Formula; Space group; System; measured; Functional; Remark; Calculated E_gap [eV]
Cs2TlVSe4; I-42m; -; -; DD-r2SCANH; -; 3.05
PtS₂Se₂Sn; C2/m; -; -; LDA; doubtful: the gap is so narrow that the bands may be crossed or inverted; 0.11
VCu3; Pm-3m; on the lattice of VIr3; -; PBEsol+DMFT; -; 0.00
cesium beryllium bromide CsBeBr₃; Cmc2₁; -; -; DD-RSH-CAM; -; 7.69
Se₄TeZr; C2/m; -; -; HSE06+D3(BJ); -; 0.80
hafnium tantalum nitride HfTaN; P4/nmm; -; -; HSE; -; 0.00
K4Cu4SeS3; Imm2; -; -; HSE; -; 1.45
wolframite InO₄Ta; -; (001) plane strained biaxially by +1%; -; HSE; -; 5.27
Mo₂Se₂Te₄W; P3m1; (0001) plane strained biaxially by -2%; -; HSE; -; 1.08
intermetallic CuAl; Amm2; -; CuAl (body-centered orthorhombic): band gap = 0 eV (metallic, no gap); HSE; -; 0.00
gold silver chloride AuAgCl₆; R-3; (0001) plane strained biaxially by -1.5%; -; DD-PBE0; doubtful: the step to a band edge, which was taken from another method's bands, may not hold here; 1.30
tantalum antimonide TaSb₄; C2/c; at the lattice parameters of VSb₄; -; HISS; doubtful: it relaxed to a cell whose proportions differ from the given one's by over 8%; 0.00
MgGeAsP; I212121; -; -; HSE; -; 1.99
iridium cobalt germanide IrCoGe₄; P4/mmm; -; -; HSE; -; 0.00
Cs₂CuF₆K double perovskite; -; -; -; r²SCAN; -; 2.15
C₃HfSi₂; P3m1; -; -; HSE; -; 1.62
Br₂ClF₄ILi₄; Amm2; -; -; HSE; -; 2.11
Hg₂Li₂PSb; R3m; uniaxially strained by -0.5% along [1-100]; -; OFR2; -; 0.00
ScTaN2O; Pmc21; -; -; GGA-PBEsol; -; 1.29
intermetallic Mo₂NiGa; F-43m; -; -; HSE; -; 0.00
Ca2In2I3Cl3; Cm; -; -; evGW@r2SCAN; -; 5.10
titanium ruthenium boride Ti₂RuB₂; P4/mbm; -; -; HSE; -; 0.00
hexagonal PbPt; -; -; -; HSE; -; 0.00
delafossite YCuO2; R-3m; +1% biaxial strain in the (11-20) plane; unstrained YCuO2 (phase not stated): optical gap = 3.5 eV; vdW-DF3-opt1; -; 2.69